Crystal, Method, Remark, Maximum zone-center phonon frequency (no LO-TO splitting) [cm^-1]
anti-CdCl2-type diyttrium carbide, optPBE-vdW, without LO-TO splitting, 381